First-principles data

With r2SCAN on HSE06 geometries, we obtain for the N_{O}–Al_{Hf} complex in HfO₂ (space group Pca2₁, No. 29) (charge +3, spin 1/2, on the O site with 3 Hf at a mean 2.10 Å, about C1 symmetry, nucleus: Hf with 7 O at 2.08 to 2.28 Å, 3.01 Å from the atom with the most spin) (remark: the electron may be partly the host's own; the isotropic part lacks core polarization) a ¹⁷⁷Hf Fermi contact hyperfine interaction of 6.17 MHz and a ¹⁷⁷Hf anisotropic hyperfine parameter b (A∥ = a + 2b) of 0.94 MHz.